MoSi5C6 in P3m1
functional: DFT-r2SCAN
density of states within about 0.4 eV of the Fermi energy: 0.170 states/eV per atom

Mo2V2STe7 in P3m1, Fe on the vanadium site (Fe_V) (6-fold site), 1 out of 6
functional: rVV10
remark: doubtful
density of states within about 0.4 eV of the Fermi energy: 0.415 states/eV per atom
spin polarization ratio near the Fermi energy: -5.08 %
net spin magnetisation per cell: 2.968 Bohr magnetons
largest local magnetic moment (spin contribution): 1.268 Bohr magnetons